r2SCAN + SOC gives n-type conduction in Ba1 Nb1 O6 V1 (#143) (remark: The electrons are so heavy that they may hop rather than move in bands, which the calculation assumes) a thermopower S with 1e+18 carriers/cm³ at 300 K of -785 μV/K, a thermopower S with 1e+19 carriers/cm³ at 300 K of -586 μV/K, a thermopower S with 1e+20 carriers/cm³ at 300 K of -389 μV/K and a thermopower S with 1e+21 carriers/cm³ at 300 K of -198 μV/K.

r2SCAN + SOC gives holes in Sr2Bi3 (Pnna) (remark: The undoped crystal's own electrons and holes change the coefficient by 10 μV/K or more up to 10²¹ per cm³ at 300 K, up to 10²¹ at 600 K and up to 10²¹ at 900 K, and the second set's often at heavier doping and lower temperature too. Those values, of which some even have their sign reversed, hang on the overlap, and on giving electrons and holes the same relaxation time. r2SCAN can close a real gap. HSE06 gives these bands no gap) a thermopower S with 1e+18 carriers/cm³ at 900 K of -18 μV/K, a thermopower S with 1e+19 carriers/cm³ at 900 K of -18 μV/K, a thermopower S with 1e+20 carriers/cm³ at 900 K of -18 μV/K and a thermopower S with 1e+21 carriers/cm³ at 900 K of -22 μV/K.

DFT (r2SCAN) gives H2 K1 N1 O3 S1 (#57) a mean on-site interatomic force constant (IFC) for K of 40 N/m, a mean on-site interatomic force constant (IFC) for N of 712 N/m, a mean on-site interatomic force constant (IFC) for H of 265 N/m, a mean on-site interatomic force constant (IFC) for S of 1236 N/m and a mean on-site interatomic force constant (IFC) for O of 370 N/m.

r2SCAN+U gives Ba3Fe2O8 (C2/m) a formation energy from the elements of -2.10 eV/atom.

HSE06 + SOC gives n-type conduction in Cu2 Ge1 Te4 Zn1 (#121) a thermopower S with 1e+18 carriers/cm³ at 300 K of -352 μV/K, a thermopower S with 1e+19 carriers/cm³ at 300 K of -172 μV/K and a thermopower S with 1e+20 carriers/cm³ at 300 K of -55 μV/K.

DFT (r2SCAN) gives Be1 Hg1 Se2 (#122) an effective LO phonon energy ħω_LO of 19 meV.

r2SCAN + SOC predicts that n-type conduction in O4 S1 Zn1 (#62) has a thermopower S with 1e+18 carriers/cm³ at 600 K of -487 μV/K, a thermopower S with 1e+19 carriers/cm³ at 600 K of -291 μV/K and a thermopower S with 1e+20 carriers/cm³ at 600 K of -119 μV/K.

HSE06 + SOC gives black P an undoped thermopower S at 300 K with relaxation time inversely proportional to the DOS of -108 μV/K, an undoped thermopower S at 600 K with relaxation time inversely proportional to the DOS of 18 μV/K and an undoped thermopower S at 900 K with relaxation time inversely proportional to the DOS of 80 μV/K.

r2SCAN+U predicts that VOF (Pmn21) has a distance between the nearest vanadium and oxygen atoms of 1.87 angstrom and a distance between the nearest vanadium and fluorine atoms of 2.07 angstrom.

DFT (r2SCAN) gives Hf1 O5 Si1 Sr1 (#15) (remark: without LO-TO splitting) a top zone-centre optical mode of 965 cm⁻¹.

hybrid DFT (HSE06) predicts that Cl1 In1 S4 Sb2 (#12) has an optical permittivity ε_opt of 8.10, a refractive index (RI) of 2.85, an optical anisotropy Δn of 0.735, a normal-incidence reflectance below the band gap of 0.230 and an electronic part of the polarisability (αel) of 32.7 Å³ per formula unit.

DFT (r2SCAN) predicts that Hf2NiRuSb2 (I-42d) (at 300 K) has a lattice component of thermal conductivity (κl) of 12 W/mK, a lattice contribution to thermal conductivity in the isotopically pure limit of 12 W/mK, a lattice thermal conductivity at a crystallite size of 100 nm of 6.4 W/mK, a lattice contribution to the thermal diffusivity of 5.8 mm²/s, a ρc_v of 2.00 MJ/(m³ K) and an anharmonic linewidth/frequency (heat-capacity-weighted, %) of 0.55.